gallium(III) nitride (GaN) (space group R-3, No. 148)
functional: HSE06
net spin moment: 0.00 μB per atom

ScInSe2 (space group R-3m)
functional: G0W0 with spin-orbit coupling
calculated VBM–CBM gap: 0.88 eV

AuGa2Mg (space group P-3m1, No. 164)
functional: r²SCAN
ρ: 7.81 g/cm^3
formation energy with respect to competing phases: 142 meV/atom
cohesive energy per atom: 2.90 eV/atom
Fermi-level density of states: 0.39 per eV per atom

As11Bi5O23 (space group P1, No. 1)
functional: r²SCAN
bulk modulus K: 21 GPa

B3C21Na4 (space group Amm2, No. 38)
functional: r²SCAN
net spin moment: 0.00 μB per atom

HfNi4Zn (space group F-43m, No. 216)
functional: r²SCAN, from the Fermi surface
mean intraband plasma frequency: 3.52 eV

BOTi3(011) surface (space group Pmn21, No. 31)
functional: r²SCAN
E_surf: 2.47 J m-2

B3 aluminium antimonide(331) surface
functional: r²SCAN+rVV10
remark: may be polar
E_surf: 0.98 J m-2

LaNiO6SrTa(011) surface (space group Pc, No. 7)
functional: r²SCAN+U
remark: may be polar
E_surf: 1.34 J m-2

MgNiPr4(511) surface (space group F-43m, No. 216), no spin
functional: r²SCAN
E_surf: 0.95 J m-2

B2GdK3O6(010) surface (space group Pnma, No. 62)
functional: r²SCAN
E_surf: 0.57 J m-2

Cu3Li (space group I4/mmm, No. 139)
functional: r²SCAN
shear modulus μ: 43 GPa
elastic modulus: 114 GPa